formula, space group, method, bulk modulus [GPa]
YRu2RhB2, Cmmm, r2SCAN, 232
Sr4SiAs4, P-43n, r2SCAN+rVV10, 49
AgZnAl2, R-3m, r2SCAN, 95
Na8ZrO6, #148, r2SCAN, 75
Ni2FeSbO6, #146, r2SCAN+U, 199
MgCuGa, Amm2, r2SCAN, 87
PbZnSiO4, Pna21, r2SCAN, 56
Ga2SnTe, #122, r2SCAN+rVV10, 47